Calculated properties

dimerized silicon (100)-(2×1) with one Si–H bond per dimer atom, reaction Si-H* + SiH4 → Si-SiH3* + H2 (ligand exchange on a hydrogen-ended surface), lateral cell size 1.18 nm² by HSE06-D3(BJ)//r2SCAN+rVV10 (remark: not checked against measurements) -> activation barrier (from the adsorbed state) 2.50 eV, transition-state energy (relative to the separated reactants) 2.20 eV, reverse barrier (from the adsorbed products) 2.52 eV, overall barrier (largest rise from any state to a later one, desorption included) 2.50 eV
amorphous SiO₂ with an OH coverage of 4.1 nm⁻², etch step (*O)3Si(OH) + HF(g) + H2O(g) → (*O)2SiF(OH) + *OH + H2O(g) (HF breaking the Si-O back bond, with H2O as the proton's relay), Si site with initial Si–O bond lengths of 1.59, 1.61, 1.64 and 1.65 Å, cell area 1.45 nm² by r2SCAN+rVV10 (remark: this method missed its lab check on barriers; one patch of a glass that a learned potential made; one site of one small amorphous model; the surface is metastable, as it has a lower form) -> activation barrier (from the adsorbed state) 0.91 eV, transition-state energy (relative to the separated reactants) -0.50 eV, reverse barrier (from the adsorbed products) 1.42 eV
a-Si₃N₄ slab terminated by NH₂ (4.3 nm⁻²) and NH (4.3 nm⁻²), reaction C2F3O2* + H* → CHF3 + CO2* at a full inhibitor layer of CF3COOH (bound by CF3COOH + NH2* → C2O2F3* + NH3; 3.4 per nm²), slab cell with a surface area of 1.16 nm² by HSE06-D3(BJ)//r2SCAN+rVV10 (remark: r2SCAN+rVV10 missed its lab check on layers' densities and losses; its edge-sharing tetrahedra may be unusually reactive; one patch of a glass that a learned potential made; the slab has a lower form) -> activation barrier 3.11 eV, reaction energy (to the adsorbed products) -0.37 eV, reaction energy (to the separated products) 0.01 eV, desorption energy of the gaseous product 0.37 eV
hydrogen-passivated silicon (110) surface outside the reaction site, reaction B2H6(g) → BH3* + BH3(g) (dissociative adsorption) at two bonded surface atoms (bare Ge and bare Ge), lateral cell area of 1.25 nm² by HSE06-D3(BJ)//r2SCAN+rVV10 (remark: r2SCAN+rVV10 missed its lab check on barriers; the products lie above the transition state; the saddle covers only part of the step) -> activation barrier (from the adsorbed state) 1.01 eV, transition-state energy (relative to the separated reactants) 0.62 eV, overall barrier (largest rise from any state to a later one, desorption included) 1.47 eV